Simulation summary

Crystal	System	Method	Strain-induced change in total energy [meV per atom]	Average of the two in-plane principal stresses (tension taken as positive) [GPa]
rocksaline MgWN2	-1% equibiaxial strain in (0001)	MACE-MPA-0 (machine-learned potential)	3.152	-5.209